Formula; Space group; Case; Theory; Remark; Result
YCu4Al2; I4/mmm; -3.6% biaxial strain in (001), no Poisson relaxation; GAM; -; "mean density of states in a window of roughly ±0.2 eV centred on EF 0.360 states/eV per atom; E(ε) − E(0) 38.85 meV/atom; mean biaxial stress (tension positive) -11.89 GPa"
RbReF6; R-3; same cell size and shape as CsReF6; GGA-PBEsol; doubtful: the average over energy may be far from the value at the Fermi level itself, and can even change the other way; mean density of states in a window of roughly ±0.2 eV centred on EF 1.004 states/eV per atom
Cs2VCl5Br; I4mm; -; MS-B86bl; doubtful: the average over energy may be far from the value at the Fermi level itself, and can even change the other way; mean density of states in a window of roughly ±0.2 eV centred on EF 0.578 states/eV per atom
Au5Li; P-62m; -; LDA (VWN); -; mean density of states in a window of roughly ±0.2 eV centred on EF 0.284 states/eV per atom